DFT results

compound; system; functional; remark; result
an isolated pair of neutral K and Sr atoms; lowest electronic state found, relative to the separate atoms; scalar-relativistic PBE0; not checked against measurements; "interaction energy at a separation of 2 Å 6.404 eV; interaction energy at a separation of 2.2 Å 3.950 eV; interaction energy at a separation of 2.4 Å 2.609 eV; interaction energy at a separation of 2.6 Å 1.810 eV; interaction energy at a separation of 2.8 Å 1.284 eV; interaction energy at a separation of 3 Å 0.916 eV"
Kr–Kr pair (neutral atoms, isolated); lowest electronic state found, relative to the separate atoms; scalar-relativistic CCSD(T); the same calculation in r2SCAN missed its lab check on noble gases' repulsion below 80 eV; "interaction energy at a separation of 3.25 Å 0.117 eV; interaction energy at a separation of 3.5 Å 0.032 eV; interaction energy at a separation of 3.75 Å -0.001 eV"
magnesium–hafnium neutral-atom pair in isolation; lowest electronic state found, relative to the separate atoms; scalar-relativistic Hartree-Fock; not checked against measurements; "interaction energy at a separation of 0.25 Å 8231.4 eV; interaction energy at a separation of 0.3 Å 5235.2 eV; interaction energy at a separation of 0.35 Å 3472.5 eV; interaction energy at a separation of 0.4 Å 2404.7 eV; interaction energy at a separation of 0.45 Å 1718.9 eV; interaction energy at a separation of 0.5 Å 1251.0 eV"
oxygen–indium neutral-atom pair in isolation; lowest electronic state found, relative to the separate atoms; scalar-relativistic LDA; not checked against measurements; "interaction energy at a separation of 0.2 Å 7367.2 eV; interaction energy at a separation of 0.25 Å 4551.9 eV; interaction energy at a separation of 0.3 Å 2974.5 eV; interaction energy at a separation of 0.35 Å 2050.3 eV; interaction energy at a separation of 0.4 Å 1473.8 eV; interaction energy at a separation of 0.45 Å 1079.9 eV"
silver–lanthanum neutral-atom pair in isolation; lowest electronic state found, relative to the separate atoms; scalar-relativistic PBE0; not checked against measurements; "interaction energy at a separation of 0.35 Å 9562.3 eV; interaction energy at a separation of 0.4 Å 6664.1 eV; interaction energy at a separation of 0.45 Å 4793.9 eV; interaction energy at a separation of 0.5 Å 3526.5 eV; interaction energy at a separation of 0.6 Å 1958.5 eV; interaction energy at a separation of 0.7 Å 1139.9 eV"
carbon–sodium neutral-atom pair in isolation; lowest electronic state found, relative to the separate atoms; scalar-relativistic r2SCAN; not checked against measurements; "interaction energy at a separation of 0.07 Å 8665.4 eV; interaction energy at a separation of 0.1 Å 5171.2 eV; interaction energy at a separation of 0.125 Å 3632.3 eV; interaction energy at a separation of 0.15 Å 2670.6 eV; interaction energy at a separation of 0.2 Å 1599.7 eV; interaction energy at a separation of 0.25 Å 1062.6 eV"
lanthanum–osmium neutral-atom pair in isolation; lowest electronic state found, relative to the separate atoms; scalar-relativistic r2SCAN; not checked against measurements; "interaction energy at a separation of 0.9 Å 511.1 eV; interaction energy at a separation of 1 Å 313.4 eV"
gallium–rhodium neutral-atom pair in isolation; lowest electronic state found, relative to the separate atoms; scalar-relativistic ωB97M-V; not checked against measurements; "interaction energy at a separation of 0.7 Å 624.5 eV; interaction energy at a separation of 0.8 Å 375.7 eV; interaction energy at a separation of 0.9 Å 234.4 eV; interaction energy at a separation of 1 Å 147.9 eV; interaction energy at a separation of 1.1 Å 93.42 eV; interaction energy at a separation of 1.2 Å 58.25 eV"
an isolated pair of neutral Ga and Se atoms; lowest electronic state found, relative to the separate atoms; scalar-relativistic MP2; not checked against measurements; "interaction energy at a separation of 1.1 Å 66.67 eV; interaction energy at a separation of 1.2 Å 41.70 eV; interaction energy at a separation of 1.3 Å 25.65 eV; interaction energy at a separation of 1.4 Å 15.08 eV; interaction energy at a separation of 1.5 Å 8.067 eV; interaction energy at a separation of 1.6 Å 3.454 eV"
indium–antimony neutral-atom pair in isolation; lowest electronic state found, relative to the separate atoms; scalar-relativistic PBE0; not checked against measurements; "interaction energy at a separation of 2.4 Å -0.999 eV; interaction energy at a separation of 2.6 Å -1.436 eV"
an isolated pair of neutral N and I atoms; lowest electronic state found, relative to the separate atoms; scalar-relativistic LDA; not checked against measurements; "interaction energy at a separation of 0.5 Å 772.7 eV; interaction energy at a separation of 0.6 Å 438.1 eV; interaction energy at a separation of 0.7 Å 262.1 eV; interaction energy at a separation of 0.8 Å 165.2 eV; interaction energy at a separation of 0.9 Å 106.9 eV; interaction energy at a separation of 1 Å 66.62 eV"
an isolated pair of neutral Mn and Pb atoms; lowest electronic state found, relative to the separate atoms; scalar-relativistic r2SCAN; "not checked against measurements; lacks spin-orbit coupling, which matters here"; "interaction energy at a separation of 1.6 Å 15.57 eV; interaction energy at a separation of 1.8 Å 5.785 eV; interaction energy at a separation of 2 Å 1.236 eV; interaction energy at a separation of 2.2 Å -0.790 eV; interaction energy at a separation of 2.4 Å -1.594 eV"
chlorine–rubidium neutral-atom pair in isolation; lowest electronic state found, relative to the separate atoms; scalar-relativistic Hartree-Fock; not checked against measurements; "interaction energy at a separation of 1.1 Å 90.49 eV; interaction energy at a separation of 1.2 Å 61.92 eV; interaction energy at a separation of 1.3 Å 43.36 eV; interaction energy at a separation of 1.4 Å 31.07 eV; interaction energy at a separation of 1.5 Å 22.48 eV; interaction energy at a separation of 1.6 Å 16.41 eV"
neon–antimony neutral-atom pair in isolation; lowest electronic state found, relative to the separate atoms; scalar-relativistic ωB97M-V; not checked against measurements; "interaction energy at a separation of 0.5 Å 1001.1 eV; interaction energy at a separation of 0.6 Å 569.7 eV; interaction energy at a separation of 0.7 Å 347.6 eV; interaction energy at a separation of 0.8 Å 223.3 eV; interaction energy at a separation of 0.9 Å 143.7 eV; interaction energy at a separation of 1 Å 90.10 eV"
hydrogen–platinum neutral-atom pair in isolation; lowest electronic state found, relative to the separate atoms; scalar-relativistic Hartree-Fock; "not checked against measurements; lacks spin-orbit coupling, which matters here"; "interaction energy at a separation of 0.45 Å 182.1 eV; interaction energy at a separation of 0.5 Å 132.6 eV; interaction energy at a separation of 0.6 Å 72.14 eV; interaction energy at a separation of 0.7 Å 40.16 eV; interaction energy at a separation of 0.8 Å 22.35 eV; interaction energy at a separation of 0.9 Å 12.02 eV"
an isolated pair of neutral Sc and As atoms; lowest electronic state found, relative to the separate atoms; scalar-relativistic ωB97M-V; not checked against measurements; "interaction energy at a separation of 1.2 Å 46.77 eV; interaction energy at a separation of 1.3 Å 30.51 eV; interaction energy at a separation of 1.4 Å 19.81 eV; interaction energy at a separation of 1.5 Å 12.50 eV; interaction energy at a separation of 1.6 Å 7.584 eV; interaction energy at a separation of 1.8 Å 1.644 eV"
Ga–Ga pair (neutral atoms, isolated); lowest electronic state found, relative to the separate atoms; scalar-relativistic Hartree-Fock; not checked against measurements; "interaction energy at a separation of 2 Å 0.950 eV; interaction energy at a separation of 2.2 Å 0.045 eV"
strontium–platinum neutral-atom pair in isolation; lowest electronic state found, relative to the separate atoms; scalar-relativistic r2SCAN; not checked against measurements; "interaction energy at a separation of 0.8 Å 640.1 eV; interaction energy at a separation of 0.9 Å 387.8 eV; interaction energy at a separation of 1 Å 237.1 eV"
boron–phosphorus neutral-atom pair in isolation; lowest electronic state found, relative to the separate atoms; scalar-relativistic MP2; not checked against measurements; "interaction energy at a separation of 1.4 Å -1.011 eV; interaction energy at a separation of 1.5 Å -2.093 eV"
nickel–iodine neutral-atom pair in isolation; lowest electronic state found, relative to the separate atoms; scalar-relativistic ωB97M-V; not checked against measurements; "interaction energy at a separation of 0.7 Å 689.3 eV; interaction energy at a separation of 0.8 Å 422.2 eV; interaction energy at a separation of 0.9 Å 258.4 eV; interaction energy at a separation of 1 Å 157.0 eV; interaction energy at a separation of 1.1 Å 96.77 eV; interaction energy at a separation of 1.2 Å 60.87 eV"
hafnium–lead neutral-atom pair in isolation; lowest electronic state found, relative to the separate atoms; scalar-relativistic PBE0; not checked against measurements; "interaction energy at a separation of 0.45 Å 7787.8 eV; interaction energy at a separation of 0.5 Å 5445.4 eV; interaction energy at a separation of 0.6 Å 2789.3 eV; interaction energy at a separation of 0.7 Å 1545.6 eV; interaction energy at a separation of 0.8 Å 896.4 eV; interaction energy at a separation of 0.9 Å 539.4 eV"
an isolated pair of neutral Sc and Ti atoms; lowest electronic state found, relative to the separate atoms; scalar-relativistic LDA; not checked against measurements; "interaction energy at a separation of 0.5 Å 912.2 eV; interaction energy at a separation of 0.6 Å 531.2 eV; interaction energy at a separation of 0.7 Å 299.9 eV; interaction energy at a separation of 0.8 Å 172.7 eV; interaction energy at a separation of 0.9 Å 107.1 eV; interaction energy at a separation of 1 Å 67.53 eV"
boron–tantalum neutral-atom pair in isolation; lowest electronic state found, relative to the separate atoms; scalar-relativistic Hartree-Fock; not checked against measurements; "interaction energy at a separation of 0.15 Å 10706.7 eV; interaction energy at a separation of 0.2 Å 5891.1 eV; interaction energy at a separation of 0.25 Å 3574.1 eV; interaction energy at a separation of 0.3 Å 2329.3 eV; interaction energy at a separation of 0.35 Å 1582.1 eV; interaction energy at a separation of 0.4 Å 1101.3 eV"
iron–palladium neutral-atom pair in isolation; lowest electronic state found, relative to the separate atoms; scalar-relativistic Hartree-Fock; not checked against measurements; "interaction energy at a separation of 0.3 Å 7720.7 eV; interaction energy at a separation of 0.35 Å 5187.9 eV; interaction energy at a separation of 0.4 Å 3605.5 eV; interaction energy at a separation of 0.45 Å 2581.8 eV; interaction energy at a separation of 0.5 Å 1901.6 eV; interaction energy at a separation of 0.6 Å 1021.0 eV"
chromium–copper neutral-atom pair in isolation; lowest electronic state found, relative to the separate atoms; scalar-relativistic MP2; not checked against measurements; "interaction energy at a separation of 1.5 Å 7.124 eV; interaction energy at a separation of 1.8 Å 1.118 eV; interaction energy at a separation of 2 Å -0.484 eV; interaction energy at a separation of 2.2 Å -1.126 eV"
aluminum–titanium neutral-atom pair in isolation; lowest electronic state found, relative to the separate atoms; scalar-relativistic Hartree-Fock; not checked against measurements; "interaction energy at a separation of 1.6 Å 8.366 eV; interaction energy at a separation of 1.8 Å 4.206 eV; interaction energy at a separation of 2 Å 1.967 eV; interaction energy at a separation of 2.2 Å 0.786 eV"
an isolated pair of neutral O and Na atoms; lowest electronic state found, relative to the separate atoms; scalar-relativistic MP2; not checked against measurements; "interaction energy at a separation of 0.3 Å 946.8 eV; interaction energy at a separation of 0.35 Å 657.3 eV; interaction energy at a separation of 0.4 Å 463.3 eV; interaction energy at a separation of 0.45 Å 331.1 eV; interaction energy at a separation of 0.5 Å 239.7 eV; interaction energy at a separation of 0.6 Å 131.1 eV"
rubidium–gold neutral-atom pair in isolation; lowest electronic state found, relative to the separate atoms; scalar-relativistic PBE0; not checked against measurements; interaction energy at a separation of 2.4 Å -1.530 eV
an isolated pair of neutral F and Ga atoms; lowest electronic state found, relative to the separate atoms; scalar-relativistic Hartree-Fock; not checked against measurements; "interaction energy at a separation of 0.15 Å 9414.2 eV; interaction energy at a separation of 0.2 Å 5362.1 eV; interaction energy at a separation of 0.25 Å 3397.7 eV; interaction energy at a separation of 0.3 Å 2283.3 eV; interaction energy at a separation of 0.35 Å 1536.0 eV; interaction energy at a separation of 0.4 Å 1059.1 eV"
an isolated pair of neutral Rb and Ba atoms; lowest electronic state found, relative to the separate atoms; scalar-relativistic MP2; not checked against measurements; "interaction energy at a separation of 2.8 Å 2.071 eV; interaction energy at a separation of 3 Å 1.575 eV; interaction energy at a separation of 3.25 Å 1.093 eV; interaction energy at a separation of 3.5 Å 0.655 eV; interaction energy at a separation of 3.75 Å 0.353 eV; interaction energy at a separation of 4 Å 0.175 eV"
sulfur–gold neutral-atom pair in isolation; lowest electronic state found, relative to the separate atoms; scalar-relativistic CCSD(T); not checked against measurements; "interaction energy at a separation of 0.45 Å 2456.9 eV; interaction energy at a separation of 0.5 Å 1778.0 eV; interaction energy at a separation of 0.6 Å 994.8 eV; interaction energy at a separation of 0.7 Å 592.5 eV; interaction energy at a separation of 0.8 Å 359.1 eV; interaction energy at a separation of 0.9 Å 218.4 eV"
hydrogen–scandium neutral-atom pair in isolation; lowest electronic state found, relative to the separate atoms; scalar-relativistic Hartree-Fock; not checked against measurements; "interaction energy at a separation of 1.2 Å 2.147 eV; interaction energy at a separation of 1.3 Å 0.872 eV; interaction energy at a separation of 1.4 Å -0.048 eV"